Simulation summary

Compound, Symmetry, Case, Functional, Remark, Result
Nb36Ga17GeC18, P-6m2, -, DFT-r2SCAN, -, atomic volume 14.4 Å3/atom
(332)-oriented Ta4ZnB surface, P4/nbm, -, DFT-r2SCAN, -, workfunction 4.41 eV
(100)-oriented ordered In0.25Al0.75P surface, P-43m, -, DFT-r2SCAN, -, E_surf 1.29 J/m^2
Zr2Si (dizirconium silicide), I4/mcm, (321) surface plane, r2SCAN+rVV10, -, E_surf 2.45 J/m^2
VSiO3, C2/c, neutral oxygen vacancy, DFT-r2SCAN, -, net moment change per monovacancy (ΔM_vac) 0.00 Bohr magnetons
MoGeSi, I4mm, -, DFT-r2SCAN, -, heat of formation -0.26 eV atom⁻¹
Pd6S, P-31c, -, DFT-r2SCAN, -, atomic volume 15.3 Å3/atom
Li3Mg5PbBi3, R3m, -, DFT-HSE06, -, computed smallest direct gap 0.60 eV; computed band-gap energy (incl. SOC) 0.10 eV
ErNiP, P63/mmc, -, DFT-r2SCAN, -, atomic volume 16.3 Å3/atom
Lu3SnC, Pm-3m, -, r2SCAN+rVV10, -, heat of formation -0.80 eV atom⁻¹
Sr3CoN3, P63/m, (10-12) surface, DFT-r2SCAN, -, E_surf 0.83 J/m^2
(102)-oriented ordered In0.75Al0.25As surface, I-42m, -, DFT-r2SCAN, "on (102), next to Al and As", "activation barrier Ea for dissociative adsorption of H2(g) calculated with the r2SCAN functional 0.943 eV; EFS(H2 dissociation, adjacent fragments, r²SCAN) -0.12 eV; TS energy for H2 bond scission calculated with the r2SCAN meta-GGA 0.94 eV"
BaPbP, P4/nmm, (111) surface, DFT-r2SCAN, -, workfunction 3.34 eV
Sc3AgS, Pnma, -, DFT-HSE06, -, computed band gap 0.00 eV
Bi3SbTe6, R3m, -, DFT-HSE06, -, magnetization M 0.00 μB per atom
(210)-oriented NbWSi surface, Pnma, -, DFT-r2SCAN, -, workfunction 4.65 eV
(110)-oriented HoIn surface, Pm-3m, -, DFT-PBEsol, -, workfunction 3.69 eV
Cs6Cr2O7, P21/c, -, DFT-HSE06, -, computed band gap 3.24 eV
stannite Cu2ZnGeS4, I-42m, (001) surface, DFT-r2SCAN, -, E_surf 0.49 J/m^2
FeNi7, P4/mmm, -, DFT-r2SCAN, -, weighted surface energy γ̄ (Wulff shape) 2.312 J/m^2; equilibrium morphology flatness 1.01; Wulff shape elongation 1; sphericity of the equilibrium crystal shape 0.93; nanoparticle formation energy (size 5 nm) 0.143 eV atom⁻¹
ScIr2O6, P21/m, -, DFT-r2SCAN, -, Wulff shape elongation 1.1; equilibrium morphology flatness 1.34; area fraction of the dominant facet family in the Wulff shape 26 %; weighted surface energy γ̄ (Wulff shape) 1.38 J/m^2; nanoparticle formation energy (size 5 nm) -1.497 eV atom⁻¹; sphericity of the equilibrium crystal shape 0.92
(211)-oriented La2Cu2Al surface, P4/mbm, -, r2SCAN+rVV10, perhaps lowered by a distortion, E_surf 1.11 J/m^2
MoBr2Cl, Pmmn, -, r2SCAN+U+rVV10, -, magnetization M 0.00 μB per atom
(111)-oriented L12 Fe3Pt surface, Pm-3m, -, DFT-r2SCAN, -, ΔE_O* (r2SCAN) -1.282 eV